First-principles data

compound, symmetry, system, functional, result
InGaAl2Sb2As2, Cm, +1.2% uniaxial strain along [010], HSE06, largest Sb–ligand distance in the first coordination shell 2.804 Å; average transverse strain -0.292 %
ordered Mo₀.₂₅W₀.₇₅Ge₂, Immm, -, PBEsol, average DOS within approximately ±0.4 eV of the Fermi level 0.269 states/eV per atom; highest phonon frequency at q = 0 for the cell used in the calculation 268.8 1/cm; mixing enthalpy with respect to I4/mmm WGe₂ and I4/mmm MoGe₂ -1.008 meV atom⁻¹